{"compound": "CuAuK2Se2", "space_group": "C2/m, No. 12", "system": "-0.75% biaxial strain in the (010) plane", "method": "MACE-MPA-0 (machine-learned potential)", "ΔE vs. the undeformed cell [meV per atom]": 0.555, "mean biaxial stress (tension positive) [GPa]": -0.370}
{"compound": "PbGe7SeTe7", "space_group": "Cm", "method": "PBEsol", "remark": "doubtful: the gap is so narrow that the bands may be inverted", "directionally averaged hole effective mass (harmonic mean) [m_0]": 0.124}
{"compound": "Al5InP2As4", "space_group": "P3m1, No. 156", "method": "HLE17", "directionally averaged hole effective mass (harmonic mean) [m_0]": 0.334, "50th-percentile optical transition energy [eV]": 5.077}
{"compound": "MoCuF6", "space_group": "R-3, No. 148", "method": "PBEsol", "V/N [Å³/atom]": 13.0}
{"compound": "C16H11N3", "space_group": "P-1, No. 2", "method": "LDA", "electron effective mass m* [m_0]": 5.72}
{"compound": "TaCs3O4", "space_group": "I-42m, No. 121", "method": "rSCAN", "electron effective mass m* [m_0]": 0.48}
{"compound": "Sn2KAs2", "space_group": "R-3m, No. 166", "method": "PBEsol", "formation enthalpy [eV per atom]": -0.29}
{"compound": "LaH2Br", "space_group": "R-3m, No. 166", "method": "r²SCAN+rVV10", "V/N [Å³/atom]": 18.6}